Simulation summary

Formula & Space group & System & Method & Remark & Result \\
\hline
rhombohedral GaBP$_{2}$ & R3m, rhombohedral & (10$\bar{1}$0) in-plane biaxial strain of +1% & r²SCAN & - & energy relative to the unstrained cell 2.704 meV/atom; mean in-plane stress, positive in tension 2.720 GPa \\
monoclinic SnNb$_{2}$O$_{6}$ (tin niobate) & C2/c, monoclinic & (001) in-plane biaxial strain of -1.5% & CHGNet 0.3.0 (machine-learned potential) & - & energy relative to the unstrained cell 2.363 meV/atom; mean in-plane stress, positive in tension -1.809 GPa \\
tetragonal CeScSi & I4/mmm, tetragonal & -3% biaxial (001) strain at constant perpendicular cell length & HSE & doubtful & energy relative to the unstrained cell 26.00 meV/atom; mean in-plane stress, positive in tension -5.888 GPa \\
trigonal MgCd$_{7}$SSe$_{7}$ & P3m1, trigonal & (0001) in-plane biaxial strain of -0.5% & r²SCAN+SOC & - & energy relative to the unstrained cell 0.369 meV/atom; mean in-plane stress, positive in tension -0.423 GPa \\
Al2S2IBr & Cm & +1.2% shear strain between [010] and [100] & rVV10 & - & energy relative to the unstrained cell 0.104 meV/atom; shear stress 0.101 GPa \\
D019 Fe3Sn & P63/mmc & +0.5% uniaxial strain along [1-100] & PET-OMat-S (machine-learned potential) & - & energy relative to the unstrained cell 0.159 meV/atom; uniaxial stress, positive in tension 0.767 GPa \\
rhombohedral GaBAs$_{2}$ & R3m, rhombohedral & +1% biaxial (10$\bar{1}$0) strain at constant perpendicular cell length & r²SCAN & - & energy relative to the unstrained cell 2.707 meV/atom; mean in-plane stress, positive in tension 2.367 GPa \\
orthorhombic CsCuSe & Cmcm, orthorhombic & under uniaxial strain of +1.2% in the [100] direction & optPBE-vdW & - & energy relative to the unstrained cell 0.235 meV/atom; uniaxial stress, positive in tension 0.191 GPa \\
rhombohedral Mg$_{2}$CdHg$_{4}$S$_{7}$ & R3m, rhombohedral & (0001) in-plane biaxial strain of +1% & GGA-PBEsol & - & energy relative to the unstrained cell 1.500 meV/atom; mean in-plane stress, positive in tension 0.983 GPa \\
orthorhombic RbBa$_{2}$TaO$_{5}$ & Immm, orthorhombic & (010) in-plane biaxial strain of +0.8% & GGA-PBEsol & - & energy relative to the unstrained cell 1.427 meV/atom; mean in-plane stress, positive in tension 1.623 GPa \\
MgZn3S2Se2 & R3m & -1% uniaxial strain along [0001] & r²SCAN & - & energy relative to the unstrained cell 0.722 meV/atom; uniaxial stress, positive in tension -1.053 GPa \\
rhombohedral CdCN$_{2}$ (cadmium cyanamide) & R$\bar{3}$m, rhombohedral & applied [0001]–[11$\bar{2}$0] shear of +1.5% & PET-OMat-S (machine-learned potential) & - & energy relative to the unstrained cell 0.189 meV/atom; shear stress 0.272 GPa \\